DFT results

Crystal & Theory & Calculated band-gap energy [eV] \\
\hline
NiAs-type lanthanum monoiodide & DFT-PBEsol & 0.0 \\